Simulation summary

[PBEsol] Hf2Ag (No. 139) (remark: without LO-TO splitting): highest zone-center phonon frequency = 162 cm-1
[r2SCAN] GaS, sheet, on the lattice of GaSe (remark: without LO-TO splitting): highest zone-center phonon frequency = 334 cm-1